DFT results

Compound; Space group; Theory; Net magnetic moment [μB per atom]
bixbyite In2O3; Ia-3; DFT-r2SCAN; 0.00